[PBE] CoNiCu(010) surface (No. 44), t_film = 3.6 Å: work function = 4.80 eV
[r2SCAN] HfTa4C5 (C2/m), (100) surface, 18.2 Å film: work function = 4.46 eV
[WC] rammelsbergite (NiAs2) (No. 58), (001) face, t_film = 8.9 Å: work function = 4.89 eV
[PBE] PdNi(11-20) surface (No. 166), t_film = 6.6 Å: work function = 4.27 eV
[PBE] LiMg2(10-10) surface (No. 164), t_film = 10.9 Å: work function = 2.96 eV
[r2SCAN] Ni3Al4(001) surface (No. 12), t_film = 13.7 Å: work function = 4.45 eV
[vdW-DF-C09] Sc2BC2, (110) film, about 9 Å thick, with Be for the outermost Sc: work function = 5.62 eV
[PBEsol] Co2AlSi2(10-10) surface (No. 164), t_film = 10.2 Å: work function = 4.79 eV
[PBEsol] HfWC(11-20) surface (No. 156), t_film = 6.2 Å: work function = 3.51 eV
[PBEsol] NiAl4(110) surface (No. 87), t_film = 8.6 Å: work function = 4.40 eV
[PBEsol] L12 MnNi3(111) surface, t_film = 6.1 Å: work function = 4.99 eV
[PBEsol] Nb2Cr2CN (P21/m), (010) surface, 9.1 Å film: work function = 4.03 eV
[r2SCAN+D3(BJ)] Hf2Pd (I4/mmm), (100) surface, 4.9 Å film: work function = 3.74 eV
[PBE] InSb3Te6, phosphorus dopant on a tellurium site (site 5 of 6) in a sheet, with 8.33% phosphorus (remark: doubtful): work function = 4.87 eV
[LDA] InGaSb2(010) surface (No. 8), t_film = 5.7 Å: work function = 4.59 eV
[PBEsol] ScAuSi(11-20) surface (No. 187), t_film = 8.4 Å: work function = 4.41 eV
[r2SCAN] AuCu3Sn4(010) surface (No. 12), t_film = 10.5 Å: work function = 4.42 eV
[r2SCAN+D3(BJ)] Li3Al2(10-11) surface (No. 166), t_film = 11.1 Å: work function = 3.30 eV
[PBEsol] rock-salt ScP(001) surface (No. 225), t_film = 5.3 Å (remark: doubtful): work function = 4.07 eV
[LDA] WMo2 (P-3m1), (0001) surface, 5.4 Å film: work function = 4.23 eV
[PBEsol] PtNiGeSi(010) surface (No. 11), t_film = 5.3 Å: work function = 4.79 eV
[PBEsol] Pd6GeSi2(10-10) surface (No. 189), t_film = 22.7 Å: work function = 4.81 eV
[PBE] B19 MoIr(001) surface (No. 51), t_film = 9.7 Å: work function = 5.04 eV
[LDA] ZrTi2N3(001) surface (No. 71), t_film = 13.9 Å: work function = 3.71 eV